{"formula": "180° ferroelectric domain wall parallel to (010) in the polar orthorhombic (Pca2_1) phase of HfO2", "case": "Pbca-like wall (tetragonal pattern reversed, polar layers in register), -3% biaxial strain across the polar axis", "xc": "PBEsol", "remark": "not checked against measurements", "change in polarization across the wall, with oxygen crossing the cation plane [μC/cm²]": 132.5}